DFT results

Formula  Symmetry  System  Method  Remark  Result
β-N4Si3  -  As atom occupying a N lattice site (As_N), charge +1, spin 1/2, on the N site with 3 Si at a mean 1.73 Å, about C3h symmetry, nucleus: N with 3 Si at 1.77 Å, 2.79 Å from the atom with the most spin, mean of 2 alike  r2SCAN on HSE06 geometries  this charge is never the stable one; in a test radical the isotropic part was over 25% off the all-electron value  a_iso(¹⁴N) 22.2 MHz; ¹⁴N dipolar HFCC A_dip (A∥ = A_iso + 2A_dip) 6.43 MHz
wurtzite GaN  -  N self-interstitial adjacent to an Al atom occupying a Ga lattice site (N_i–Al_Ga), charge 0, spin 1/2, about C1 symmetry, nucleus: N with 1 N at 1.36 Å, 1 Al at 1.85 Å and 1 Ga at 1.86 Å, part of the defect and with the most spin  DD-PBE0 on HSE06 geometries  -  a_iso(¹⁴N) 20.0 MHz; ¹⁴N dipolar HFCC A_dip (A∥ = A_iso + 2A_dip) 29.4 MHz; e²Qq/h (¹⁴N) -4.13 MHz; integrated spin magnetization in the atom's Voronoi volume 0.556 electrons
wurtzite AlN  P63mc  interstitial Al, charge 0, spin 1/2, about Cs symmetry, nucleus: N with 5 Al at 1.85 to 2.11 Å, 3.26 Å from the atom with the most spin  PBEsol on HSE06 geometries  -  a_iso(¹⁴N) 28.8 MHz; ¹⁴N dipolar HFCC A_dip (A∥ = A_iso + 2A_dip) 2.61 MHz; e²Qq/h (¹⁴N) -1.66 MHz; integrated spin magnetization in the atom's Voronoi volume 0.065 electrons
Si2N2O  Cmc21  Zn on Si's site, charge 0, spin 1, about C1 symmetry, nucleus: N with 2 Si at 1.66 to 1.67 Å and 1 Zn at 1.92 Å, 3.03 Å from the atom with the most spin  PBEsol on HSE06 geometries  -  a_iso(¹⁴N) 7.95 MHz; ¹⁴N dipolar HFCC A_dip (A∥ = A_iso + 2A_dip) 2.33 MHz; e²Qq/h (¹⁴N) -1.67 MHz; integrated spin magnetization in the atom's Voronoi volume 0.127 electrons